Computed values

With r2SCAN with HSE06 band edges, we obtain for Al on Mg's site in BaMg(CO3)2 (R-3c) (remark: further charges may be stable) a transition level above valence band (+1/0) of 5.08 eV and a transition level below conduction band (+1/0) of 1.20 eV.
Calculations on a Nb_Mo center in 3R-MoTe2 (R3m) with r2SCAN+rVV10 with HSE06 band edges yield a transition level above valence band (0/-1) of 0.08 eV and a transition level below conduction band (0/-1) of 1.17 eV.
With HSE06 hybrid DFT, we obtain for Se on Zn's site in Zn8Se7S (F-43m) (site 16e at 0.62 0.62 0.62) (remark: further charges may be stable) a transition level above valence band (+2/+1) of 0.13 eV, a transition level below conduction band (+2/+1) of 2.33 eV, a transition level above valence band (+1/0) of 0.41 eV, a transition level below conduction band (+1/0) of 2.05 eV, a transition level above valence band (0/-2) of 1.86 eV and a transition level below conduction band (0/-2) of 0.60 eV.
Calculations on C on O's site in Ti3O3N2 (Cmcm) (site 4c at 0 0.75 0.25) with r2SCAN with HSE06 band edges (remark: further charges may be stable) yield a transition level above valence band (+4/-2) of 1.69 eV and a transition level below conduction band (+4/-2) of 1.04 eV.
Calculations on Cr on Zn's site in Ba2ZnO3 (C2/c) with HSE06 hybrid DFT yield a transition level above valence band (+3/+2) of 0.49 eV, a transition level below conduction band (+3/+2) of 3.92 eV, a transition level above valence band (+2/+1) of 2.29 eV, a transition level below conduction band (+2/+1) of 2.12 eV, a transition level above valence band (+1/0) of 2.97 eV and a transition level below conduction band (+1/0) of 1.44 eV.
Calculations on a Sn_In center in BaIn2O4 (P21/c) (4e site (0.08, 0.24, 0.19)) with HSE06 hybrid DFT yield a transition level above valence band (+1/0) of 2.78 eV and a transition level below conduction band (+1/0) of 0.00 eV.
Calculations on the Ti_In–Zn_In center in bixbyite In2O3 (Ia-3) with HSE06 hybrid DFT (remark: the host may rearrange around Ti_In–Zn_In(+2)) yield a transition level above valence band (+2/+1) of 0.23 eV and a transition level below conduction band (+2/+1) of 2.37 eV.
Calculations on a F_Se center in Cd5SeS4 (R3m) with r2SCAN+rVV10 with HSE06 band edges yield a transition level above valence band (+1/-1) of 1.54 eV and a transition level below conduction band (+1/-1) of 0.17 eV.
Calculations on a Cl_O center in Sr(NO3)2 (Pa-3) with r2SCAN with HSE06 band edges yield a transition level above valence band (+1/0) of 2.24 eV, a transition level below conduction band (+1/0) of 3.64 eV, a transition level above valence band (0/-1) of 3.01 eV and a transition level below conduction band (0/-1) of 2.87 eV.
With r2SCAN with HSE06 band edges, we obtain for an O_i center in Y6SeO12 (R-3) a transition level above valence band (+1/0) of 0.96 eV, a transition level below conduction band (+1/0) of 2.96 eV, a transition level above valence band (0/-2) of 2.15 eV and a transition level below conduction band (0/-2) of 1.76 eV.
Calculations on an In_Ag center in Ag2InGaO4 (P-3m1) with HSE06 hybrid DFT (remark: further charges may be stable) yield a transition level above valence band (+2/+1) of 0.81 eV, a transition level below conduction band (+2/+1) of 0.94 eV, a transition level above valence band (+1/0) of 1.17 eV and a transition level below conduction band (+1/0) of 0.58 eV.
Calculations on a V_S center in CdGaAsS (R3m) with HSE06 hybrid DFT yield a transition level above valence band (+2/0) of 0.48 eV and a transition level below conduction band (+2/0) of 0.91 eV.
Calculations on a Zn_N center in MgZn2N2 (P-3m1) with HSE06 hybrid DFT (remark: further charges may be stable) yield a transition level above valence band (+3/+2) of 1.08 eV, a transition level below conduction band (+3/+2) of 0.37 eV, a transition level above valence band (+2/+1) of 1.25 eV and a transition level below conduction band (+2/+1) of 0.20 eV.
Calculations on Ti on Ta's site in InTa(PO4)2(SO4) (Cc) with HSE06 hybrid DFT (remark: further charges may be stable) yield a transition level above valence band (0/-1) of 0.87 eV, a transition level below conduction band (0/-1) of 4.17 eV, a transition level above valence band (-1/-2) of 4.35 eV and a transition level below conduction band (-1/-2) of 0.70 eV.
With HSE06 hybrid DFT, we obtain for a Zr_Bi center in Bi2O3 (P21/c) (4e site (0.07, 0.13, 0.16)) (remark: further charges may be stable) a transition level above valence band (+1/-1) of 2.93 eV and a transition level below conduction band (+1/-1) of 0.40 eV.
Calculations on the Mg_Hf–H_i center in monoclinic HfO2 with r2SCAN meta-GGA (remark: the host may rearrange around Mg_Hf–H_i(+1)) yield a transition level above valence band (+1/-1) of 0.18 eV.